Si–H bond scission by F⁻(aq) in the silicon model cluster Si(SiH$_{3}$)$_{3}$–H, 3 further explicit waters, etchant at 1 mol/L, direct path with no adduct by ωB97M-V/SMD//B3LYP-D4 (remark: this method missed its lab check) → Gibbs energy barrier at 25 °C (largest rise from the reactants or any minimum reached first) 129.8 kJ/mol, log10 of the Eyring rate per bond in s⁻¹ (25 °C, 1 mol/L of etchant) -9.9, log10 of the second-order Eyring rate constant per bond in L mol⁻¹ s⁻¹ (25 °C, dilute limit) -9.9
decomposition of CH$_{2}$CC* into CH$_{2}$* + C2* on the Si-terminated (021) facet of TiSi$_{2}$ in the C49 structure (cell axes a < c < b) by rev-vdW-DF2 → C-C distance in the transition state (breaking bond) 2.21 Å, magnitude of the transition state's imaginary frequency (rigid slab) 295 cm-1, net Bader charge on the adsorbate in the transition state -2.91 e, zero-point correction to the forward barrier -0.09 eV
two H at a single O vacancy site in amorphous In Ga oxide with In and Ga in the atomic ratio 1:5, 8 sampled sites that can trap electrons, Fermi level at the conduction band minimum by HISS (remark: a learned potential made the glass; not checked against measurements) → share of sites whose stable charge is 0 100 %
adsorbed NH$_{2}$ on hydroxylated alpha-Al$_{2}$O$_{3}$(0001), 15.3 bridging OH/nm², coverage 0.73 per nm², intact by r2SCAN+rVV10 → net Bader charge on the adsorbate -0.01 e, vacuum level shift on adsorption -0.08 eV, magnitude of the adsorbate's Hirshfeld spin moment 0.96 μB